DFT results

r2SCAN predicts that ScGeO (P4/nmm) has an elastic shear modulus of 51 GPa and an E-modulus of 132 GPa.
r2SCAN gives Y3AlO6 (P21/c) an elastic shear modulus of 80 GPa and an E-modulus of 208 GPa.
r2SCAN gives Mg2TiIr2 (I4/mmm) an elastic shear modulus of 84 GPa and an E-modulus of 202 GPa.
r2SCAN predicts that KSr3SbO6 (R-3c) has an elastic shear modulus of 48 GPa and an E-modulus of 123 GPa.